Computed values

According to r2SCAN+U, FeO4Os in P312 has a largest local moment of 3.92 Bohr magnetons, a μ0M of 0.75 T, an unsigned degree of spin polarisation at EF of 100 % and an energy change from FM to the most stable non-FM ordering of 9 meV per magnetic atom.
According to r²SCAN, AsCCr3 in Cmcm has a largest local moment of 2.52 Bohr magnetons, a μ0M of 0.55 T, an unsigned degree of spin polarisation at EF of 79 % and an energy change from FM to the most stable non-FM ordering of -149 meV per magnetic atom.